{"compound": "cubic HfC (hafnium carbide)", "space_group": "Fm-3m", "system": "Mn hopping between interstitial positions", "method": "PBEsol on r2SCAN geometries", "local magnetic moment on Mn in the transition state [μ_B]": 0}
{"compound": "amorphous InGaZnO4 with 6.9 OH groups/nm²", "system": "O atom (in C6H19N3OTa; bonded to H and Ta) of the adsorbed product of the step O-Ta(NMe2)4* + H2O → O-Ta(NMe2)3(OH)* + HNMe2 (earlier: Ta(NMe2)5 binds at O-H and loses NMe2 as HNMe2), at a coverage of 0.86/nm²", "method": "HSE06 ΔSCF on r2SCAN+rVV10 geometries", "remark": "not checked against measurements; one small patch, and a learned potential made the glass; the surface is metastable, as it has a lower form; the product may have lower forms", "O 1s BE shift from O with 2 bonded H neighbors in H2O vapor [eV]": -3.63}